Computed values

| compound | theory | remark | forward activation barrier from the adsorbed reactant [eV] |
|---|---|---|---|
| CH$_{3}$C(CH)C(CH$_{2}$)(CH$_{3}$)O* → CH$_{3}$C(C)C(CH$_{2}$)(CH$_{3}$)O* + H* on Ru(0001) | optB88-vdW//rev-vdW-DF2 | the same calculation in rev-vdW-DF2 missed its lab check | 0.11 |